[DFT (r2SCAN)] ZnIn6Ga in Amm2, no. 38: density of electronic states at εF = 0.41 per eV per atom
[r²SCAN+rVV10] Na2Ag2HfTe4 in C2/m: density of electronic states at εF = 0.033 per eV per atom
[DFT (r2SCAN)] V2NiCu in P4/mmm, no. 123: density of electronic states at εF = 0.83 per eV per atom
[DFT (r2SCAN)] Ag3Al in Imm2: density of electronic states at εF = 0.26 per eV per atom
[DFT (r2SCAN)] Ti2RhPdGa2 in P-6m2, no. 187: density of electronic states at εF = 0.49 per eV per atom
[DFT (r2SCAN)] face-centered cubic Ac: density of electronic states at εF = 1.91 per eV per atom
[r²SCAN+rVV10] La4SnAs2S in P2/m, no. 10: density of electronic states at εF = 0.17 per eV per atom
[r²SCAN+U] Co3O5F in Pmn21, no. 31: density of electronic states at εF = 0.20 per eV per atom